Simulation summary

HSE06 (partly with r2SCAN force constants) + T-matrix and Boltzmann transport run on 3C-SiC (F-43m), Sc on Si's site, charge -1, no free-carrier scattering, 1e20 defects/cm³ (remark: the same calculation in r2SCAN missed its lab check on dopants that give free carriers; the defect's scattering is probably a little low; may not be converged in the phonon mesh; from a small supercell, whose images affect the defect strongly) finished: lattice thermal conductivity κL at room temperature including only the force-constant perturbation of the defect = 296 W m-1 K-1